Crystal, Symmetry, Case, Theory, Remark, Result
organosilicate glass (SiCOH) with CH2 as a quarter of its bridges (modelled as Si32C16O48H32), -, "one NH3 molecule, at one cell's lowest site, centred 2.35 Å from the nearest atom of the undisturbed glass, closest contact H to O 2.16 Å", r²SCAN+rVV10, not checked against measurements; the glass is a bond-switching model, "solution energy E_sol (gas-phase reference, negative = bound) -0.52 eV; zero-point energy correction to the solution energy 0.06 eV"
RuAl, Pm-3m, "Cl bound to the Ru vacancy, Cl neighbouring 8 Al and 3 Ru, vacancy creation included, Cl from HCl precursor giving off H2, Ru removed to its elemental phase", RPBE on rescaled r²SCAN geometries, not checked against measurements, energy of solution ΔE_sol (ZPE not included) 4.02 eV; impurity solution energy after r2SCAN zero-point correction 4.00 eV
amorphous Si4O5N2, -, "one N2 molecule, at one cell's lowest site, centred 3.17 Å from the nearest atom of the undisturbed glass, closest contact N to O 3.05 Å", r²SCAN+rVV10, not checked against measurements; a learned potential made the glass, "solution energy E_sol (gas-phase reference, negative = bound) -0.31 eV; zero-point energy correction to the solution energy 0.03 eV"
MoN, Pnma, W dopant on a Mo site (W_Mo), PBEsol on r²SCAN geometries, "not checked against measurements; the perfect host can distort, which makes this less sure", solution energy of W relative to bulk W and bulk Mo 0.37 eV
an extra Al atom in densified amorphous SiO2, -, "charge +3, Fermi level at mid-gap, mean over cells' lowest sites", DD-PBE0 on r²SCAN geometries, not checked against measurements; the glass is a bond-switching model, formation energy with μ_Al set to the energy of an isolated Al atom -1.76 eV
WC, P-6m2, "Ni on W's site, rich limits set by the pure elements or spontaneous vacancies, ignoring other compounds", PBEsol on r²SCAN geometries, not checked against measurements, heat of solution of bulk nickel at the W-rich limit 3.46 eV; heat of solution of bulk nickel at the C-rich limit 2.97 eV
an extra K atom in amorphous Ru50Ta50, -, "relaxed from the largest voids, mean over sites", PBEsol on r²SCAN geometries, not checked against measurements; a learned potential made the glass, heat of solution relative to bulk K 5.34 eV; E_sol at the TS of the minimum-barrier hop (vs. bulk K) 6.61 eV
HfN, Fm-3m, Zn dopant on a Hf site (Zn_Hf), RPBE on r²SCAN geometries, not checked against measurements, solution energy of Zn relative to bulk Zn and bulk Hf 3.11 eV
amorphous hydrogenated silicon with 10 at.% hydrogen content (simulated as H12Si108), -, "one HF molecule, lowest-energy site in one cell, centered 2.31 Å from the nearest atom of the pristine glass, shortest H–H contact 1.51 Å", r²SCAN on r²SCAN+rVV10 geometries, "not checked against measurements; a learned potential made the glass; for the intact gas, which may also react with the glass", "solution energy E_sol (gas-phase reference, negative = bound) -0.23 eV"
Cu, Fm-3m, substitutional Hf (Hf_Cu), r2SCAN, not checked against measurements, heat of solution of Hf from bulk hafnium 0.33 eV
TiAl3, I4/mmm, "Ta on Al's site, the lowest of the inequivalent sites, rich limits set by the pure elements or spontaneous vacancies, ignoring other compounds", RPBE on r²SCAN geometries, not checked against measurements, heat of solution of bulk tantalum at the Ti-rich limit 0.15 eV; heat of solution of bulk tantalum at the Al-rich limit 0.67 eV
extra Cu atom in amorphous sp²-bonded BN, -, "charge q = -1, EF − E_VBM = Eg/2, mean of the per-cell minimum-energy sites", PBEsol on r²SCAN geometries, not checked against measurements; the glass is a bond-switching model; the glass settled further in some cells, heat of solution relative to bulk Cu 1.37 eV; formation energy with μ_Cu set to the energy of an isolated Cu atom -2.71 eV